DFT results

- Rb₂AgIrF₆ (space group Fm-3m): hybrid DFT (HSE06) computed smallest direct gap 3.621 eV
- AlPO₄ (space group P2₁), +1.2% (001) biaxial strain: hybrid DFT (HSE06) lattice constant a 5.143 Å, lattice constant b 8.551 Å, lattice constant c 5.142 Å, density 2.068 g/cm³, mean distance to the nearest neighbour 1.556 Å, shortest distance from Al to its first shell of neighbours 1.727 Å [experimental value: unstrained AlPO4 (berlinite, P3121): density 2.64 g/cm³]
- PrNiC₂ (space group Amm2): MS-B86bl volume 13.3 Å³ per atom
- 2H-VTe₂ (space group P6₃/mmc): DFT (LDA) lowest optical phonon at the zone centre (negative if imaginary) 26.78 cm⁻¹
- ordered HgS₀.₈₇₅Se₀.₁₂₅ (space group P3m1): DFT-PBEsol shear modulus (Hill average) 15.44 GPa, Young's modulus (Hill average) 42.59 GPa, elastic constant C11 80.87 GPa, elastic constant C12 51.91 GPa, elastic constant C13 42.82 GPa, elastic constant C33 91.69 GPa
- WFe₅ (space group P-62m): RPA@PBEsol (remark: doubtful: it includes the strain energy of another functional's geometry) formation energy 0.19 eV per atom
- NaAgLiSb (space group P6₃mc): hybrid DFT (HSE06) volume 22.1 Å³ per atom
- BaAu₃Ga₂ (space group P6/mmm), constrained to the BaPd₃Ga₂ lattice: DFT-PBEsol resistivity at 300 K 31.5 μΩ cm
- CdScSe2 (space group R-3m): hybrid DFT (HSE06) lowest optical phonon at the zone centre (negative if imaginary) 50.82 cm⁻¹
- TiTaAl₂ (space group P2/m): AM05 density of states within about 0.2 eV of the Fermi level 0.915 states/eV per atom, mean Fermi velocity 2.776 10⁵ m/s
- BaScCuTe₃ (space group P2₁/m): DFT-PBEsol formation energy -1.16 eV per atom
- InGa2BAs4 (space group R3m), -2.4% biaxial strain in the (0001) plane, other dimensions held: HISS (remark: doubtful) computed smallest direct gap 0.543 eV
- Mg₂PtAg (space group Pmmm): DFT (r2SCAN) density of states within about 0.2 eV of the Fermi level 0.277 states/eV per atom, mean Fermi velocity 9.853 10⁵ m/s, shear modulus (Hill average) 27.56 GPa, Young's modulus (Hill average) 75.23 GPa, Poisson's ratio (Hill average) 0.365, longitudinal speed of sound in a polycrystal 3.851 km/s
- ZrNiSi (space group P-62m): HSE12s+SOC computed band gap 0.00 eV
- CaCuGe (space group P-6m2): DFT (r2SCAN) (remark: doubtful) density of states within about 0.2 eV of the Fermi level 0.327 states/eV per atom, mean Fermi velocity 6.766 10⁵ m/s
- Ga₂Al₄AsSb₅ (space group P3m1): DFT-PBEsol shear modulus (Hill average) 31.01 GPa, Young's modulus (Hill average) 78.41 GPa, elastic constant C11 102.0 GPa, elastic constant C12 34.89 GPa, elastic constant C13 29.11 GPa